Calculated properties

Compound, Space group, System, Functional, Result
Ca2PdH4, I4/mmm, -, GW (G0W0 from r2SCAN), calculated minimum direct band gap 0.891 eV
Nb2GaC MAX phase, P63/mmc, +1.6% uniaxial strain along [11-20], r²SCAN, N(E) within ~0.2 eV of EF 0.430 states/eV per atom; strain energy 2.786 meV atom⁻¹; tension-positive uniaxial stress 3.845 GPa
Zr7C3N4, R-3m, "-1.5% uniaxial strain along [11-20], other dimensions held", PET-MAD-S 1.6 (machine-learned potential), strain energy 3.791 meV atom⁻¹; tension-positive uniaxial stress -6.401 GPa
hexagonal La2O2S, P-3m1, +1.5% biaxial strain in the (0001) plane, r²SCAN, softest optical mode frequency at q = 0 (negative if unstable) 101.9 cm^-1
Pt2Ag, I4/mmm, -, LDA, N(E) within ~0.2 eV of EF 1.172 states/eV per atom; average vF 3.386 10⁵ m/s
W2CoIr, Pmma, -2.25% biaxial strain in the (010) plane, optPBE-vdW, N(E) within ~0.4 eV of EF 0.767 states/eV per atom
La3Li3Bi4, I-43d, -, GGA-PBEsol, formation energy from the elements -0.77 eV per atom
CuGaCl4, I-4, -, r²SCAN, VRH shear modulus G 7.23 GPa; polycrystalline Young's modulus (Hill) 17.60 GPa; single-crystal elastic constant C11 15.57 GPa; single-crystal elastic constant C12 3.34 GPa; single-crystal elastic constant C13 9.89 GPa
CrGeAl2, I4/mmm, -, PBEsol+DMFT, maximum PM-phase persistent d-shell moment 1.840 Bohr magnetons; largest instantaneous d-electron local moment 2.572 Bohr magnetons
V7Rh, Im-3m, -, HSE, N(E) within ~0.2 eV of EF 0.944 states/eV per atom; single-crystal elastic constant C11 302.2 GPa; single-crystal elastic constant C12 191.1 GPa; single-crystal elastic constant C44 -79.54 GPa
Ti3Mo, Cmcm, -, r²SCAN, density 6.041 g cm⁻³; nearest-neighbor distance averaged over all atoms 2.695 Å; lattice parameter a 6.630 Å; b lattice parameter 9.053 Å; unit-cell edge length c 4.388 Å; shortest Mo nearest-neighbor distance 2.657 Å
AgGaGeSe4, I-4, -, r²SCAN, VRH shear modulus G 18.83 GPa; polycrystalline Young's modulus (Hill) 48.06 GPa; single-crystal elastic constant C11 51.54 GPa; single-crystal elastic constant C12 21.18 GPa; single-crystal elastic constant C13 31.64 GPa
Ga3BN3P, Cm, -, r²SCAN, N(E) within ~0.2 eV of EF 0.019 states/eV per atom
Ni4Cu2InGa, I4/mmm, fixed Pt4Cu2InGa cell, r²SCAN, reflectance (589 nm) 52.95 %; 589 nm refractive index 2.609; optical constant k at λ = 589 nm 3.026; 193 nm refractive index 1.057; optical constant k at λ = 193 nm 1.994
AgGa2S3I, Cm, -, HSE, calculated minimum direct band gap 2.214 eV
MnFe5Pt2, I4/mmm, fixed MnFe5Co2 cell, WC, N(E) within ~0.2 eV of EF 1.393 states/eV per atom; spin polarization near the Fermi level -16.19 %; maximum atom-resolved spin moment 2.215 Bohr magnetons